DFT results

Task: estimate the DFT-PBEsol result for ScNbCo2Bi2 in R3m (remark: doubtful).
Answer: hole mass (harmonic mean over directions) 1.017 m_e

Q: What does mBJ give for ordered Sn0.5Ge0.5S2 in P-3m1 (+1.12% shear strain between [11-20] and [0001])?
A: The hole mass (harmonic mean over directions) is 0.986 m_e.

Task: estimate the DFT-PBEsol result for Ga2BAl3N6 in P31m (+2% biaxial strain in the (0001) plane, other dimensions held).
Answer: hole mass (harmonic mean over directions) 0.630 m_e, energy relative to the unstrained cell 12.67 meV/atom and mean in-plane stress, positive in tension 10.10 GPa

Task: estimate the PW91 result for LuTaO4 in P21 (remark: doubtful).
Answer: hole mass (harmonic mean over directions) 2.157 m_e

Task: estimate the PBE+D3(BJ) result for ordered W0.75Mo0.25S2 in Pmm2 (+1.6% biaxial strain in the (010) plane).
Answer: hole mass (harmonic mean over directions) 0.607 m_e, energy relative to the unstrained cell 8.031 meV/atom and mean in-plane stress, positive in tension 4.486 GPa

Q: What does DFT-PBE give for AlBiO3 in R3m (-3% biaxial strain in the (0001) plane, other dimensions held)?
A: The hole mass (harmonic mean over directions) is 1.426 m_e, the energy relative to the unstrained cell is 26.16 meV/atom and the mean in-plane stress, positive in tension is -12.53 GPa.

Q: What does r²SCAN+rVV10 give for hübnerite (manganese tungstate) (+4.5% biaxial strain in the (100) plane)?
A: The hole mass (harmonic mean over directions) is 1.107 m_e and the largest spin moment on one atom is 4.477 μB.
In experiments on unstrained MnWO4 (P2/c), the ordered moment is 4.42 μB (for Mn).

Q: What does DFT-PBEsol give for Mg5ZnO6 in C2/m (+3% shear strain between [001] and [010]) (remark: doubtful)?
A: The hole mass (harmonic mean over directions) is 1.707 m_e.

Q: What does PW91 give for ordered In0.5Ga0.5N in P3m1 (+1.5% uniaxial strain along [1-100])?
A: The hole mass (harmonic mean over directions) is 0.140 m_e.

Task: estimate the DFT-PBEsol result for thallium lead iodide in Pm-3m (at 6 GPa).
Answer: hole mass (harmonic mean over directions) 0.034 m_e

Q: What does DFT (LDA) give for Sc3AlN4 in P-43m?
A: The hole mass (harmonic mean over directions) is 1.916 m_e.

Q: What does RPBE give for hexagonal tungsten trioxide in P6/mmm (+1% uniaxial strain along [1-100]) (remark: doubtful)?
A: The hole mass (harmonic mean over directions) is 1.833 m_e.